First-principles data

Task: estimate the r2SCAN result for the (101) surface of TiTaSi in P4/nmm (9.6 Å film).
Answer: ⟨d$_{NN}$⟩ 2.560 Å, slab thickness between the outermost nuclei 8.478 Å and minimum distance between any two atoms 2.500 Å

Q: What does r2SCAN give for a (010)-oriented surface of Ti-Ag-Cu-Al compound TiAg$_{2}$Cu$_{3}$Al$_{4}$ in Cm (d$_{slab}$ = 6.2 Å)?
A: The ⟨d$_{NN}$⟩ is 2.527 Å, the slab thickness between the outermost nuclei is 4.769 Å and the minimum distance between any two atoms is 2.397 Å.

Task: estimate the r2SCAN result for a (100)-oriented surface of Sc-Ir-Ga compound ScIrGa in Pnma (d$_{slab}$ = 9.5 Å).
Answer: ⟨d$_{NN}$⟩ 2.560 Å, slab thickness between the outermost nuclei 8.750 Å and minimum distance between any two atoms 2.483 Å

Task: estimate the r2SCAN result for the (010) surface of Ti3MoC4 in C2/m (6.1 Å film).
Answer: ⟨d$_{NN}$⟩ 2.033 Å, slab thickness between the outermost nuclei 4.596 Å and minimum distance between any two atoms 1.985 Å

Q: What does r2SCAN give for a (10$\bar{1}$1)-oriented surface of W-Rh compound WRh$_{3}$ in P6$_{3}$/mmc (d$_{slab}$ = 15.9 Å)?
A: The ⟨d$_{NN}$⟩ is 2.609 Å, the slab thickness between the outermost nuclei is 15.28 Å and the minimum distance between any two atoms is 2.448 Å.

Q: What does r²SCAN+D3(BJ) give for a sheet of Mo2ReSSe5 in Cm (1 layer)?
A: The ⟨d$_{NN}$⟩ is 2.453 Å, the thickness between the outermost atoms is 3.365 Å, the cell parameter a is 5.740 Å and the lattice parameter b is 9.775 Å.

Task: estimate the r2SCAN result for a (11$\bar{2}$0)-oriented surface of Sc-Ru-Zn-Ga compound Sc$_{4}$Ru$_{2}$ZnGa in R$\bar{3}$m (d$_{slab}$ = 11.4 Å).
Answer: ⟨d$_{NN}$⟩ 2.745 Å, slab thickness between the outermost nuclei 9.336 Å and minimum distance between any two atoms 2.592 Å

Task: estimate the r2SCAN result for the (110) surface of CaAuIn2 in Cmcm (8.4 Å film).
Answer: ⟨d$_{NN}$⟩ 2.841 Å, slab thickness between the outermost nuclei 7.391 Å and minimum distance between any two atoms 2.759 Å

Q: What does PBEsol give for a (001)-oriented surface of Mn-Fe compound Mn$_{5}$Fe$_{2}$ in C2/c (d$_{slab}$ = 9.4 Å) (remark: doubtful)?
A: The ⟨d$_{NN}$⟩ is 2.356 Å, the slab thickness between the outermost nuclei is 8.807 Å and the minimum distance between any two atoms is 2.330 Å.

Q: What does PBEsol give for a (110)-oriented surface of GdPtSi (gadolinium platinum silicide) in I4$_{1}$md (d$_{slab}$ = 5.8 Å)?
A: The ⟨d$_{NN}$⟩ is 2.525 Å, the slab thickness between the outermost nuclei is 4.284 Å and the minimum distance between any two atoms is 2.333 Å.

Task: estimate the r2SCAN result for the (101) surface of Ti3Nb2Ru5 in P4/mmm (9.0 Å film).
Answer: ⟨d$_{NN}$⟩ 2.581 Å, slab thickness between the outermost nuclei 8.084 Å and minimum distance between any two atoms 2.487 Å

Q: What does r²SCAN+D3(BJ) give for an ultrathin sheet of LiZnCl$_{3}$ (lithium zinc chloride) in Cmc2$_{1}$ (2-layer stack)?
A: The ⟨d$_{NN}$⟩ is 2.290 Å, the thickness between the outermost atoms is 17.08 Å and the mean interlayer d-spacing is 9.598 Å.

Q: What does PBEsol give for a (100)-oriented surface of Sc-Fe-Rh compound Sc$_{4}$FeRh$_{3}$ in I4/mmm (d$_{slab}$ = 11.2 Å)?
A: The ⟨d$_{NN}$⟩ is 2.672 Å, the slab thickness between the outermost nuclei is 9.064 Å and the minimum distance between any two atoms is 2.591 Å.

Q: What does HSE06 give for ordered Sc$_{2}$S$_{2.5}$Se$_{0.5}$(010) in C2/m (d$_{slab}$ = 7.4 Å)?
A: The ⟨d$_{NN}$⟩ is 2.459 Å, the slab thickness between the outermost nuclei is 6.686 Å and the minimum distance between any two atoms is 2.358 Å.

Q: What does HSE06+D3 give for an ultrathin sheet of RhSeI in P2$_{1}$/m (1 ML)?
A: The ⟨d$_{NN}$⟩ is 2.518 Å, the thickness between the outermost atoms is 3.113 Å, the cell parameter a is 3.696 Å and the lattice parameter b is 6.616 Å.

Task: estimate the r2SCAN result for a (100)-oriented surface of V-Sn compound V$_{2}$Sn in I4/mmm (d$_{slab}$ = 8.1 Å).
Answer: ⟨d$_{NN}$⟩ 2.538 Å, slab thickness between the outermost nuclei 6.834 Å and minimum distance between any two atoms 2.399 Å